Calculated properties

ordered MgS<sub>0.5</sub>Se<sub>0.5</sub> (P-4m2, tetragonal), substitutional As on the Se site, 1 in every 8 substituted; PBEsol; substitution energy 3.06 eV
Nb<sub>2</sub>CO (R-3m, rhombohedral), neutral vacancy on the C sublattice, pure-element reservoirs, 28-atom supercell; PBEsol; formation energy 0.88 eV
CoCu (P-6m2), (11-20) surface, 6.1 Å film; PBEsol; mean distance to the nearest neighbour 2.363 Å; distance between the film's outermost nuclei 4.922 Å; shortest distance between two atoms 2.287 Å
MgCdI4 (C2/m), sheet, 1 layer; PBE+D3(BJ); electron affinity 3.96 eV
zinc-blende Si<sub>0.5</sub>Ge<sub>0.5</sub>, (110) surface, 7.9 Å thick hydrogen-passivated film; GLLB-SC; theoretical band gap 1.93 eV; vs expt.: Si0.5Ge0.5 (alloy, amorphous): optical gap = 1.45 eV (film, hydrogenated a-Si,Ge:H, about 50 at.% Ge, glow discharge, Tauc plot)
LiAgGa<sub>2</sub>Te<sub>4</sub> (I-4, tetragonal), substitutional Mn on the Ag site, 1 in every 4 substituted; PBEsol; substitution energy 1.13 eV
Sn2SSe (Amm2), sheet, 1 layer; rev-vdW-DF2; cleavage energy 0.49 J/m²
TaNbSeSTe<sub>2</sub> (P3m1, trigonal); optB88-vdW; density of states within about 0.4 eV of the Fermi level 0.748 states/eV per atom
InGa<sub>2</sub>Sb<sub>3</sub> (I-4m2, tetragonal), (100) surface, 8.9 Å thick; r2SCAN; theoretical smallest direct gap 0.714 eV
YBiAlGaO<sub>6</sub> (R3, rhombohedral); PBEsol; electron effective mass 0.48 electron masses
YScN2 (P4/mmm), (110) surface, 4.7 Å film; PW91; ionization energy 2.81 eV
ordered Ti<sub>0.75</sub>Zr<sub>0.25</sub>O<sub>2</sub> (P-42m, tetragonal); LAK (remark: doubtful: it includes the strain energy of another functional's geometry); formation energy -3.39 eV per atom